Computed values

According to ωB97X-D3(BJ), gaseous MnF3 (name: manganese trifluoride) has a shortest Mn–F bond length (central atom to ligand) of 1.721 Å, a longest Mn–F distance from the central atom to a ligand of 1.746 Å, a smallest F–Mn–F valence angle of 106 deg and a largest ∠F–Mn–F of 147 deg.